Simulation summary

Y₂SiO₅ (201̄) covered by Sn (101) was studied in r2SCAN+rVV10, where its shortest distance across equals 2.10 Å and its interface dipole equals 1.02 eV. Within r2SCAN+rVV10, KAuO₂ (011) covered by Na₂O (111) is found to have a work of separation of 0.455 J/m², a shortest distance across of 2.31 Å and an interface dipole of -0.653 eV. Within r2SCAN+rVV10, Ca₄Bi₂O (001) covered by Y₂Ge₂O₇ (001) is found to have a shortest distance across of 2.24 Å. F-43m GaP(110) on R-3m Sb2Te3(0001) was studied in r2SCAN+rVV10 with HSE06 band edges, where its valence offset (film less substrate) equals -0.574 eV and its conduction offset (film less substrate) equals 1.43 eV.